Simulation summary

[rev-vdW-DF2] CF3C(O)CHC(CF)O* → CF2C(O)CHC(CF)O* + F* step on the (101) face of Al/Cu-terminated θ-CuAl2: breaking C-F bond distance at the TS = 1.67 Å, TS imaginary mode frequency with a frozen slab (absolute value) = 432 cm-1, net Bader charge on the adsorbate in the activated complex = -2.75 e, E_ZPE(TS) − E_ZPE(IS) = -0.06 eV